Simulation summary

Within r2SCAN-D4//ωB97X-D3(BJ), the reactant complex (RC) of the protolysis Al(OH)Cl2(g) + H2O(g) → Al(OH)2Cl(g) + HCl(g) (singlet spin state) (remark: not checked against measurements) is found to have an enthalpy relative to the separated reactants at 298 K of -108.3 kJ mol⁻¹.

Within r2SCAN-D4//ωB97X-D3(BJ), the reactant complex of the gas-phase abstraction Mo(PhMe)2 + OH → Mo(cyclo[C(CH2)CHCHCHCHCH])(PhMe) + H2O (calculated as a doublet) (remark: not checked against measurements) is found to have an enthalpy relative to the separated reactants at 298 K of -109.1 kJ mol⁻¹.